formula, symmetry, system, theory, remark, result, experiment
BST 50/50, #225, -, r2SCAN, doubtful, hole conductivity effective mass (directional harmonic mean) 1.175 m_e, -
CoNi8, I4/mmm, -, SevenNet-0 (machine-learned potential), -, average volume per atom 10.8 A^3/atom, -
C6H6N2OSe2, #4, -, r2SCAN+D3(BJ), -, ⟨d⟩ from the Se site to its 2 NNs 1.773 Å, -
SrIr3Ga2 intermetallic, #191, -, PBEsol, -, average volume per atom 17.5 A^3/atom, -
LaPdCuLi intermetallic, #160, under +2.4% shear between [11-20] and [1-100], r2SCAN+SOC, -, N(E) within ~0.2 eV of E_F 0.454 states/eV per atom; Fermi-surface average of v_F 4.629 10⁵ m/s, -
Pd2Cu2Sn intermetallic, #12, -, HSE06, doubtful: it includes the strain energy of another functional's geometry, ΔH_f -0.39 eV/atom, -
Pb2SeS, #115, same cell size and shape as Hg2SeS, PBEsol, -, N(E) within ~0.2 eV of E_F 0.275 states/eV per atom; Fermi-surface average of v_F 4.756 10⁵ m/s, -
infinite-layer NiYO2, -, -, optPBE-vdW, doubtful, magnetic moment 0.05 μB/atom, -
copper indium bismuth selenide (CuIn2BiSe2), #119, -, PET-MAD-S 1.6 (machine-learned potential), -, ΔH_f -0.33 eV/atom, -
Pt3Fe4 intermetallic, #146, -, PET-OMat-S (machine-learned potential), -, isotropic shear modulus μ (Hill approximation) 55.27 GPa; Young's modulus E in the Hill approximation 149.3 GPa; elastic modulus C11 264.5 GPa; elastic modulus C12 141.0 GPa; elastic modulus C13 105.4 GPa; elastic modulus C33 272.6 GPa, -
IrTi4Al5 intermetallic, #123, -, r2SCAN, -, crystallographic density D_x 5.496 g/cm³; mean nearest-neighbour (NN) spacing 2.761 Å; cell parameter a 2.852 Å; cell parameter along the c axis 19.26 Å; ⟨d⟩ from the Ti site to its 8 NNs 2.847 Å, -
UNi4Sn intermetallic, #216, -, optB88-vdW, doubtful, ΔH_f -0.24 eV/atom, -
HgAu2GeS3Se, #8, -, PBEsol, -, average volume per atom 22.8 A^3/atom, -
Ti3Sn, Pm-3m, -2.4% biaxial strain in the (110) plane, PBEsol, -, average volume per atom 16.9 A^3/atom, -
SbAlPAs, Pmm2, -, PBEsol, -, N(E) within ~0.2 eV of E_F 0.246 states/eV per atom, -
Hf2MnPt9 intermetallic, #123, antiferromagnetic order between adjacent (110) planes, HSE06, doubtful: it includes the strain energy of another functional's geometry, energy referenced to the solution from a ferromagnetic initial guess 47.20 meV per Mn atom, -
RhCo3 intermetallic, #187, uniaxial [0001] strain of -1%, PBEsol, -, average volume per atom 11.3 A^3/atom, -
indium aluminum nitride (InAl3N4), #6, +2% isotropic strain within the (001) plane, PBEsol, -, ΔE vs. the undeformed cell 9.620 meV atom⁻¹; average of the two in-plane principal stresses (tension taken as positive) 6.652 GPa, -
tantalum sulfide (Ta2S5), #15, -, EV93, -, average electron effective mass 0.31 m_e, -
hafnium niobium telluride (Hf2NbTe6), #12, -, rev-vdW-DF2, -, ΔH_f -0.65 eV/atom, -
C20H12F2N4O4, C2/c, -, TM, doubtful, average electron effective mass 7.64 m_e, -
cubic titanium disulphide, #227, "-2.4% [001] uniaxial strain, lateral dimensions fixed", ωB97X, -, calculated band gap 4.12 eV, "unstrained TiS2 (P-3m1): band gap 0.2 eV (approximate, degenerate semiconductor)"
Ca2NiAu3Ga4, P-4m2, +2.4% biaxial strain in the (100) plane, MACE-MPA-0 (machine-learned potential), -, average volume per atom 20.3 A^3/atom, -
Ba2CaB2Se6, C2/m, -, GLLB-SC, -, calculated lowest direct band-gap energy E_dir 3.402 eV, -